## gas-phase dissociation MoCp2Me2⁻ → MoCpMe2⁻ + Cp
ωB97M-V//ωB97X-D3(BJ) results
remark: not checked against measurements; a ground state's spin is unsure
reaction energy for dissociation at 0 K: 2.92 eV

## clean surface of amorphous HfO2, ligand transfer O* + TiF4 → O-TiF3* + F*, which hands F to a top Hf atom (originally bonded to 5 O), 1.19 nm² surface cell
ωB97M-V//r²SCAN+rVV10 results
remark: not checked against measurements; a higher saddle may lie on the way; a ligand has nearly transferred in the adsorbed state; one patch of a glass that a learned potential made
Ea from the adsorbed state: 1.03 eV

## gaseous ZrCl4(thf), name: tetrachloro(tetrahydrofuran)zirconium
r²SCAN-D4//ωB97X-D3(BJ) results
remark: not checked against measurements
ionization energy without geometry relaxation: 9.85 eV
IE_ad: 9.40 eV
vertical electron affinity: 0.60 eV
EA (adiabatic): 1.02 eV
vertical electron detachment energy of the anion: 1.35 eV

## N–O bond scission of NO* to N* + O* over Rh(111)
optB88-vdW//rev-vdW-DF2 results
remark: the same calculation in rev-vdW-DF2 missed its lab check
activation energy (Ea) relative to the adsorbed reactant state: 1.49 eV

## Cu⁺ + I⁻ ion-pair channel in gas-phase electron–CuI collisions
ωB97M-V//ωB97X-D3(BJ) results
remark: not checked against measurements
thermodynamic threshold (T = 0 K): 7.56 eV

## amorphous 3:1:2 indium-gallium-zinc oxide, In atom (with a share of the trapped electrons; neighbours O at 2.16, 2.17 and 2.18 Å; nearest metal Zn at 3.11 Å; 2.23 Å from the defect) at an O vacancy holding one H (charge -1; as H on metal; the missing O was bonded to 2 In and 1 Ga; nearest metals Ga at 1.8 Å, In at 2.2 Å, In at 2.4 Å, Ga at 3.4 Å and Zn at 3.5 Å)
r²SCAN ΔSCF results
remark: not checked against measurements; a learned potential made the glass; it may ionize in a larger cell; metals trap two of the electrons, and in HSE06 such forms are almost never as stable as charge +1; without the cell's charged background, about 0.2 eV higher per unit of positive charge
In 3d core-level binding energy shift relative to the In average in the defect-free film: -1.23 eV

## Ta((CH3)3CN)(N(CH3)2)2 adsorbed on Al-terminated Al3Ta(110)
optB88-vdW//rev-vdW-DF2 results
remark: the same calculation in rev-vdW-DF2 missed its lab check
formation energy relative to Ta(s), CH4(g), NH3(g) and H2(g): 3.53 eV

## zincblende GaP (F-43m, cubic), H replacing P, 1E20 defects/cm3 of charge +2, H relaxes away from the ideal site, phonon scattering by carriers not included
HSE06 (partly with r²SCAN force constants) + T-matrix and Boltzmann transport results
remark: the same calculation in r2SCAN missed its lab check on dopants that give free carriers; the defect's scattering is probably a little low; rough, as an atom is too loosely held to be harmonic
lattice thermal conductivity κL at room temperature including only the force-constant perturbation of the defect: 24.7 W/(m K)

## hydroxylated α-Al2O3(0001), with 15.3 bridging OH per nm², surface O atom (bonded to 2 Al, and to Al of the adsorbate; level with the adsorbate-free surface's top heavy atom) beside the adsorbed product of the step O-H* + AlCl3 → O-AlCl2* + HCl, coverage 0.73 per nm²
HSE06 ΔSCF on r²SCAN+rVV10 geometries results
remark: its lab check passed, but had no case like this; the product may have lower forms
O 1s binding energy (referenced to the vacuum level of the adsorbate-free surface, calibrated to one measured line): 534.03 eV
ΔBE(O 1s) vs. the substrate peak: -0.13 eV

## 2H-MoSe2, Cl replacing Se, under the most favourable growth conditions for the dopant, Δμ_Cl = -1.8 eV and Δμ_Se = -1.13 eV relative to the elemental phases
r²SCAN+rVV10 with HSE06 band edges results
remark: not checked against measurements
formation energy (charge +1, Fermi level at VBM): 0.30 eV
formation energy (charge -1, Fermi level at VBM): 2.69 eV
midgap formation energy: 1.00 eV

## SiH3O⁻ formation from SiF(OSiH3) by gas-phase DEA with loss of neutral SiF
ωB97M-V//ωB97X-D3(BJ) results
remark: not checked against measurements
thermodynamic threshold (T = 0 K): 2.55 eV

## otherwise uncovered silicon (001) surface with 2×1 periodicity, reaction BCl* → B* + Cl* (decomposition of an adsorbed fragment; the group's Cl moves to a surface Si atom that is two bonds from its site) bridging the two atoms of one dimer (Si and Si), 2.36 nm² surface cell
transition-state theory on RPBE//r²SCAN+rVV10 results
remark: r2SCAN+rVV10 missed its lab check on barriers
log k (base 10, s⁻¹), 400 °C: 3.2
log k (base 10, s⁻¹), 600 °C: 5.3
log k (base 10, s⁻¹), 800 °C: 6.6
log k (base 10, s⁻¹), 1000 °C: 7.5

## Hf2Al3 (Fdd2)
optB88-vdW//rev-vdW-DF2 results
remark: not checked against measurements
ΔGf(200 °C), harmonic approximation: -0.399 eV per atom
ΔGf(300 °C), harmonic approximation: -0.394 eV per atom
ΔGf(400 °C), harmonic approximation: -0.389 eV per atom

## D024 TiPd3 (P6_3/mmc, hexagonal), crystal structure from r2SCAN
LAK + Boltzmann transport with a constant mean free path results
remark: the same calculation in r2SCAN missed its lab check
initial slope dρ_H/dB of the ordinary Hall resistivity for B ∥ a at 295 K (negative if electron-like): 1.04 ×10⁻¹⁰ m³/C
RH (ordinary, B → 0, B ∥ c, T = 295 K, negative if electron-like): 17.2 ×10⁻¹⁰ m³/C
295 K ordinary Hall coeff. (low field, avg. over directions, − for electrons, + for holes): 6.42 ×10⁻¹⁰ m³/C

## heavily doped InGaZnO4 (R3m) in which 1.4×10²¹ thallium atoms per cm³ replace 11.1% of the indium atoms, Ga/Zn layer-ordered crystal, periodic neutral dopants, pristine r2SCAN cell, no SOC
LAK on r²SCAN geometries results
remark: not checked against measurements
rms electron–defect scattering matrix element of the dopant multiplied by supercell volume Ω, for q = 0.73 Å⁻¹ at 1.51 eV from the conduction band edge: 140 eV Å³

## amorphous 1:3:2 indium-gallium-zinc oxide, Ga atom (bonded to 4 O; 3.05 Å from the defect) at an O vacancy holding two H (charge +2; as one H on metal and a hydroxyl; the missing O was bonded to 1 Ga and 3 Zn; nearest metals Ga at 1.7 Å, Zn at 2.1 Å, Zn at 2.2 Å, Zn at 2.7 Å and Ga at 3.0 Å)
LAK on r²SCAN geometries results
remark: such values missed their lab check; a learned potential made the glass; includes a lasting rearrangement of the glass
C_Q (e²qQ/h) of ⁷¹Ga: 8.5 MHz